Computed values

## Ho3Zr2Sn3 in No. 193
Meep, on r2SCAN results
WGP extinction ratio at 365 nm: 25.7 dB
TM transmittance of the wire-grid polarizer at 365 nm: 65 %

## corundum-type In2S3
r2SCAN meta-GGA results
lattice thermal conductivity along the most conductive direction at 300 K (BTE, r2SCAN): 4.41 W/mK

## La2Rh4Ga3 in No. 64
phonons alone in r2SCAN, at 300 K results
electron MFP at 300 K from r²SCAN: 4.0 nm

## Ga3Te in R-3m, (10-11) surface
DFT (PBEsol) results
surface energy per unit area: 0.47 J/m2